Computed values

1. monoclinic hafnium oxide, defect pair of hydrogen in an interstitial position and lanthanum incorporated on the hafnium sublattice: hybrid DFT (HSE06) metastable (0/-) defect level above the top of the valence band 5.57 eV, metastable (0/-) defect level below the bottom of the conduction band 0.12 eV, metastable (-/2-) defect level above the top of the valence band 2.80 eV, metastable (-/2-) defect level below the bottom of the conduction band 2.89 eV